{"formula": "NiBa2P", "sg": "R3m, rhombohedral", "xc": "vdW-DF-cx", "near-Fermi-level density of states (DOS, window half-width ≈ 0.4 eV) [states/eV per atom]": 0.601}
{"formula": "Au3Mn", "case": "thin film exposing the (0001) face, ca. 9 Å thick", "xc": "GGA-PBEsol", "remark": "not the ground state", "highest spin moment of any atom [μB]": 4.212}
{"formula": "KN3(11-20) surface", "sg": "R-3m, rhombohedral", "case": "t_film = 4.1 Å", "xc": "r2SCAN+rVV10", "ionisation energy [eV]": 5.42}
{"formula": "NbTa7N4", "sg": "P3m1, trigonal", "case": "neutral point defect V(Ta) (site 6 of 7), 48-atom supercell, referenced to the pure elements", "xc": "PET-OMat-S (machine-learned potential)", "E_form [eV]": 1.86}
{"formula": "NbSe2Br2", "sg": "C2/m, monoclinic", "xc": "mTASK", "theoretical maximum gap around the Fermi energy [eV]": 1.551, "theoretical energy gap between occupied and unoccupied states [eV]": 1.551}
{"formula": "In5As3S3", "sg": "Pm, monoclinic", "case": "point defect N(S) (2-fold site), 1-in-9 replacement", "xc": "GGA-PBEsol", "net magnetic moment of the simulation cell (spin only) [μB]": 1, "highest spin moment of any atom [μB]": 0.760}
{"formula": "TaKO3", "sg": "Pm-3m, cubic", "case": "point defect As(Ta), As doping level: 25%", "xc": "r²SCAN", "remark": "doubtful: two programs disagree under PBEsol", "median optical transition energy E_med [eV]": 7.299}
{"formula": "Mn14FeCo", "sg": "P4/mmm", "case": "Ti substituting for Mn (site 1 of 5), 1 in 28", "xc": "r²SCAN", "remark": "doubtful", "substitution energy [eV]": 0.98}
{"formula": "Pd3Ta(0 0 1) surface", "sg": "Pmmn, orthorhombic", "case": "t_film = 4.8 Å", "xc": "r²SCAN", "remark": "doubtful", "near-Fermi-level density of states (DOS, window half-width ≈ 0.2 eV) [states/eV per atom]": 0.602}
{"formula": "SnInCu2Pd2(1 0 0) surface", "sg": "I4mm, tetragonal", "case": "t_film = 3.8 Å", "xc": "BEEF-vdW", "near-Fermi-level density of states (DOS, window half-width ≈ 0.2 eV) [states/eV per atom]": 0.419}
{"formula": "Co9MoTa2", "sg": "P4/mmm, tetragonal", "case": "point defect Fe(Co) (site 3 of 4), 1-in-36 replacement", "xc": "r²SCAN", "lattice parameter a [Å]": 3.584, "c [Å]": 10.76, "⟨dNN⟩ (dopant site, 12-fold coordination) [Å]": 2.548, "relative change in volume per atom [%]": 0.042}
{"formula": "CrPdO4(1 0 0) surface", "sg": "Cmmm, orthorhombic", "case": "t_film = 9.4 Å", "xc": "GGA-PBEsol", "total magnetic moment per atom [Bohr magnetons per atom]": 0.19}